crystal  symmetry  theory  result
tetragonal ScNiRhSi$_{3}$  I4/mmm  r²SCAN  unscreened Drude plasma energy 3.69 eV; lowest unscreened intraband plasma energy over electric-field directions 2.91 eV; lowest plasmon frequency 19.14 eV; plasmonic FOM (−Re ε/Im ε) at 633 nm 0.04; solar absorptance of an opaque sample 45 %; fraction of daylight transmitted by a 10-nm-thick film 28 %
hexagonal Hf$_{6}$PdIn$_{2}$  P-62m  r²SCAN  unscreened Drude plasma energy 3.67 eV; lowest unscreened intraband plasma energy over electric-field directions 1.74 eV; lowest plasmon frequency 14.66 eV; solar absorptance of an opaque sample 45 %; fraction of daylight transmitted by a 10-nm-thick film 23 %; hyperbolic bandwidth 0.00 eV
orthorhombic NbNiTeSe  Pmna  r2SCAN+rVV10  unscreened Drude plasma energy 1.93 eV; lowest unscreened intraband plasma energy over electric-field directions 1.25 eV; lowest plasmon frequency 19.61 eV; solar absorptance of an opaque sample 57 %; fraction of daylight transmitted by a 10-nm-thick film 31 %; hyperbolic bandwidth 0.00 eV
rhombohedral YRh$_{4}$Ga$_{2}$Al  R-3m  r²SCAN  unscreened Drude plasma energy 4.02 eV; lowest unscreened intraband plasma energy over electric-field directions 2.75 eV; lowest plasmon frequency 17.19 eV; solar absorptance of an opaque sample 46 %; fraction of daylight transmitted by a 10-nm-thick film 23 %; hyperbolic bandwidth 0.00 eV
SrZr3N4  P63/mmc  r²SCAN  unscreened Drude plasma energy 4.43 eV; lowest unscreened intraband plasma energy over electric-field directions 3.78 eV; lowest plasmon frequency 2.21 eV; width Δ(ħω) of the transparency band above the plasmon 0.32 eV; plasmonic FOM (−Re ε/Im ε) at 633 nm 2.8; solar absorptance of an opaque sample 41 %
β-Mn-type Mo$_{3}$Al$_{2}$C  -  r²SCAN  unscreened Drude plasma energy 2.18 eV; plasmonic FOM (−Re ε/Im ε) at 633 nm 0.20; solar absorptance of an opaque sample 40 %; fraction of daylight transmitted by a 10-nm-thick film 25 %; average imaginary part of the interband relative permittivity (800–2500 nm) 55
BaPtAuAl5  Imm2  r²SCAN  unscreened Drude plasma energy 4.88 eV; lowest unscreened intraband plasma energy over electric-field directions 4.29 eV; lowest plasmon frequency 13.06 eV; solar absorptance of an opaque sample 42 %; fraction of daylight transmitted by a 10-nm-thick film 22 %; hyperbolic bandwidth 0.00 eV
monoclinic Lu$_{5}$Ir$_{2}$  C2/c  r²SCAN  unscreened Drude plasma energy 1.92 eV; lowest unscreened intraband plasma energy over electric-field directions 1.60 eV; lowest plasmon frequency 13.77 eV; solar absorptance of an opaque sample 47 %; fraction of daylight transmitted by a 10-nm-thick film 31 %; hyperbolic bandwidth 0.00 eV
tetragonal CaAg$_{4}$  I4/m  r²SCAN  unscreened Drude plasma energy 6.22 eV; lowest unscreened intraband plasma energy over electric-field directions 6.15 eV; lowest plasmon frequency 8.58 eV; plasmonic FOM (−Re ε/Im ε) at 633 nm 1.3; solar absorptance of an opaque sample 26 %; fraction of daylight transmitted by a 10-nm-thick film 38 %
HfZr2Au6  C2/m  r²SCAN  unscreened Drude plasma energy 3.24 eV; lowest unscreened intraband plasma energy over electric-field directions 2.88 eV; lowest plasmon frequency 12.18 eV; solar absorptance of an opaque sample 48 %; fraction of daylight transmitted by a 10-nm-thick film 23 %; hyperbolic bandwidth 0.00 eV
rhombohedral Y$_{8}$CAs$_{3}$Te$_{4}$  R-3m  r2SCAN+rVV10  unscreened Drude plasma energy 3.27 eV; lowest unscreened intraband plasma energy over electric-field directions 2.59 eV; lowest plasmon frequency 16.11 eV; solar absorptance of an opaque sample 66 %; fraction of daylight transmitted by a 10-nm-thick film 48 %; hyperbolic bandwidth 0.06 eV
tetragonal Sc$_{2}$NiAuC  P4/mmm  r²SCAN  unscreened Drude plasma energy 4.53 eV; lowest unscreened intraband plasma energy over electric-field directions 4.12 eV; lowest plasmon frequency 12.04 eV; solar absorptance of an opaque sample 46 %; fraction of daylight transmitted by a 10-nm-thick film 31 %; hyperbolic bandwidth 0.00 eV
orthorhombic Y$_{2}$Ag$_{2}$Ge$_{3}$  Cmcm  r²SCAN  unscreened Drude plasma energy 2.93 eV; lowest unscreened intraband plasma energy over electric-field directions 1.93 eV; lowest plasmon frequency 14.52 eV; solar absorptance of an opaque sample 48 %; fraction of daylight transmitted by a 10-nm-thick film 22 %; hyperbolic bandwidth 0.00 eV
orthorhombic Nb$_{3}$Rh$_{4}$Pd  Pmma  r²SCAN  unscreened Drude plasma energy 3.15 eV; lowest unscreened intraband plasma energy over electric-field directions 2.62 eV; lowest plasmon frequency 10.08 eV; plasmonic FOM (−Re ε/Im ε) at 633 nm 0.00; solar absorptance of an opaque sample 35 %; fraction of daylight transmitted by a 10-nm-thick film 13 %
monoclinic SrIrSn  C2/m  r²SCAN  unscreened Drude plasma energy 2.89 eV; lowest unscreened intraband plasma energy over electric-field directions 1.20 eV; lowest plasmon frequency 12.25 eV; solar absorptance of an opaque sample 50 %; fraction of daylight transmitted by a 10-nm-thick film 32 %; hyperbolic bandwidth 0.09 eV
monoclinic Zr$_{3}$Pt$_{2}$Ga$_{4}$  C2/m  r²SCAN  unscreened Drude plasma energy 2.62 eV; lowest unscreened intraband plasma energy over electric-field directions 1.98 eV; lowest plasmon frequency 16.22 eV; solar absorptance of an opaque sample 45 %; fraction of daylight transmitted by a 10-nm-thick film 23 %; hyperbolic bandwidth 0.00 eV
TbRh₂Ge₂  I4/mmm  r²SCAN  unscreened Drude plasma energy 4.16 eV; lowest unscreened intraband plasma energy over electric-field directions 3.45 eV; lowest plasmon frequency 15.31 eV; plasmonic FOM (−Re ε/Im ε) at 633 nm 0.03; solar absorptance of an opaque sample 44 %; fraction of daylight transmitted by a 10-nm-thick film 31 %
tetragonal La$_{2}$Pd$_{3}$AuSi$_{4}$  P-4m2  r²SCAN  unscreened Drude plasma energy 4.78 eV; lowest unscreened intraband plasma energy over electric-field directions 3.65 eV; lowest plasmon frequency 14.77 eV; plasmonic FOM (−Re ε/Im ε) at 633 nm 0.05; solar absorptance of an opaque sample 43 %; fraction of daylight transmitted by a 10-nm-thick film 33 %
tetragonal ScMg$_{3}$Ag$_{4}$  P4/mmm  r²SCAN  unscreened Drude plasma energy 5.86 eV; lowest unscreened intraband plasma energy over electric-field directions 5.73 eV; lowest plasmon frequency 9.34 eV; plasmonic FOM (−Re ε/Im ε) at 633 nm 0.53; solar absorptance of an opaque sample 28 %; fraction of daylight transmitted by a 10-nm-thick film 27 %
Y2Ni3AgSi4  P-4m2  r²SCAN  unscreened Drude plasma energy 4.97 eV; lowest unscreened intraband plasma energy over electric-field directions 4.00 eV; lowest plasmon frequency 17.12 eV; plasmonic FOM (−Re ε/Im ε) at 633 nm 0.04; solar absorptance of an opaque sample 44 %; fraction of daylight transmitted by a 10-nm-thick film 34 %
hexagonal Cu$_{10}$Al$_{3}$  P6$_{3}$/m  r²SCAN  unscreened Drude plasma energy 7.13 eV; lowest unscreened intraband plasma energy over electric-field directions 6.18 eV; lowest plasmon frequency 13.84 eV; plasmonic FOM (−Re ε/Im ε) at 633 nm 2.4; solar absorptance of an opaque sample 22 %; fraction of daylight transmitted by a 10-nm-thick film 46 %
orthorhombic Ti$_{2}$Rh$_{5}$Si  Pbam  r²SCAN  unscreened Drude plasma energy 2.61 eV; lowest unscreened intraband plasma energy over electric-field directions 1.99 eV; lowest plasmon frequency 22.53 eV; solar absorptance of an opaque sample 43 %; fraction of daylight transmitted by a 10-nm-thick film 13 %; hyperbolic bandwidth 0.00 eV
Mg5Ag  P-62m  r²SCAN  unscreened Drude plasma energy 6.00 eV; lowest unscreened intraband plasma energy over electric-field directions 5.72 eV; lowest plasmon frequency 10.83 eV; plasmonic FOM (−Re ε/Im ε) at 633 nm 2.0; solar absorptance of an opaque sample 17 %; fraction of daylight transmitted by a 10-nm-thick film 18 %
tetragonal Y$_{2}$Ir$_{4}$Ge$_{3}$Si  P-4m2  r²SCAN  unscreened Drude plasma energy 3.94 eV; lowest unscreened intraband plasma energy over electric-field directions 2.25 eV; lowest plasmon frequency 19.10 eV; plasmonic FOM (−Re ε/Im ε) at 633 nm 0.02; solar absorptance of an opaque sample 45 %; fraction of daylight transmitted by a 10-nm-thick film 29 %